DFT results

Within GGA-PBEsol, C at the B position (C_{B}) in Nb3B2 (No. 127) (1-in-12 replacement) (remark: doubtful: it includes the strain energy of another functional's geometry) is found to have a substitutional energy of 0.97 eV.
Within PET-MAD-S 1.6 (machine-learned potential), As substituting for Sn in Ag6InSn (P4/mmm) (1 in 4) is found to have a substitutional energy of 0.24 eV.
Sb at the Si position (Sb_{Si}) (next to 4 Si) in ordered Sn0.25Si0.75 (No. 187) (1-in-24 replacement) was studied in GGA-PBE (remark: doubtful), where its substitutional energy equals 0.50 eV.
Within GGA-PBE, B at the N position (B_{N}) (next to 4 Hf and 2 Ti) in HfTiN (No. 65) (1-in-8 replacement) is found to have a substitutional energy of 2.85 eV.
Within GGA-PBEsol, Pt at the In position (Pt_{In}) in ordered In0.5Al0.5O (No. 194) (1-in-8 replacement) (remark: doubtful) is found to have a substitutional energy of 0.17 eV.
Bi at the Sb position (Bi_{Sb}) in Hf3Sb (No. 194) (1-in-6 replacement) was studied in GGA-PBE, where its substitutional energy equals 0.88 eV.
Pb substituting for Bi in ScBi2AlO6 (R-3) (1 in 8) was studied in GGA-PBE (remark: doubtful: it includes the strain energy of another functional's geometry), where its substitutional energy equals 1.01 eV.
Within r2SCAN meta-GGA, Sn at the Al position (Sn_{Al}) in Al2Cu (No. 164) (1-in-18 replacement) (remark: doubtful: it includes the strain energy of another functional's geometry) is found to have a substitutional energy of 1.05 eV.
As at the C position (As_{C}) (next to 3 Nb and 1 Si) in NbSiC2 (No. 186) (1-in-16 replacement) was studied in DFT-LDA, where its substitutional energy equals 0.97 eV.
Ag at the Hg position (Ag_{Hg}) in KHgSb (No. 187) (1-in-8 replacement) was studied in GGA-PBE, where its substitutional energy equals 0.24 eV.
Within PET-OMat-S (machine-learned potential), Ga substituting for Ge in GeSiC2 (P-4m2) (1 in 8) is found to have a substitutional energy of 0.78 eV.
Within GGA-PBE, Cd at the Ga position (Cd_{Ga}) (site 5 of 5) in Ga5AlN6 (No. 156) (1-in-20 replacement) is found to have a substitutional energy of 3.75 eV.